{"formula": "potassium sodium chromium hydride (K₂NaCrH₆)", "sg": "Fm3̄m", "xc": "PBEsol+DMFT", "largest lasting magnetic moment of any d shell in the paramagnetic regime [Bohr magnetons]": 3.326, "max. instantaneous d moment [Bohr magnetons]": 3.499}
{"formula": "clinopyroxene CaFeGe₂O₆(001) surface", "case": "5.2 Å thick film", "xc": "PBEsol+DMFT", "largest lasting magnetic moment of any d shell in the paramagnetic regime [Bohr magnetons]": 3.852, "max. instantaneous d moment [Bohr magnetons]": 3.877}
{"formula": "Ta2VFe3", "sg": "R-3m", "case": "Mn substituting for V, 1 in 4", "xc": "PBEsol+DMFT", "largest lasting magnetic moment of any d shell in the paramagnetic regime [Bohr magnetons]": 0.898, "max. instantaneous d moment [Bohr magnetons]": 2.262}
{"formula": "rhodium bismuth selenide (RhBiSe)", "sg": "P2₁3", "case": "(001) slab, 6.3 Å thick film", "xc": "PBEsol+DMFT", "largest lasting magnetic moment of any d shell in the paramagnetic regime [Bohr magnetons]": 0.123, "max. instantaneous d moment [Bohr magnetons]": 1.216, "QP mass enhancement": 1.102}